Computed values

compound  system  method  remark  E_vac − E_CBM [eV]
SnSSe  freestanding sheet, biaxially strained in plane by +2%  RPBE+D3+SOC  doubtful  5.26
In4TeSSe2  freestanding sheet  r2SCAN meta-GGA  doubtful  4.29
InSe  sheet, +0.8% uniaxial strain in its plane, at right angles to a shortest lattice vector  DFT (PBEsol)  -  4.37
Bi3AsSe6  freestanding sheet, uniaxially strained by +4.8% along a shortest lattice vector, transverse dimensions unchanged  r2SCAN meta-GGA  doubtful  5.53
PtO2 (platinum dioxide)  freestanding sheet  DFT-LDA  -  5.46
InS (indium monosulfide)  freestanding sheet, biaxially strained in plane by +2.4%  DFT (PBEsol)  -  4.74
Sb2Se2Te  freestanding sheet, biaxially strained in plane by +4.5%  HSE06@PBE  doubtful  4.84
HfSe2 (hafnium diselenide)  freestanding sheet  r2SCAN+rVV10  -  4.92
SbTaC2  sheet  LDA+U  doubtful  5.23
GaSe (gallium selenide)  freestanding sheet, uniaxial strain of +1.5% in the sheet plane, transverse to the shortest primitive vector  PBE+D3  -  4.06
HfSnS2Se2  freestanding sheet  HSE06 hybrid DFT  -  6.11
GaOCl (gallium oxychloride)  freestanding sheet  DFT (PBEsol)  -  6.69
InGaSe2  freestanding sheet  DFT-LDA  doubtful  4.55
Sn4N4Cl3Br  freestanding sheet, in the Ti4N4Cl3Br lattice  DFT (PBE)  doubtful  4.25
AlN (aluminum nitride)  freestanding sheet, biaxially strained in plane by -0.8%  rev-vdW-DF2  -  2.67
SnGeSb4Se8  freestanding sheet  DFT-LDA  -  4.84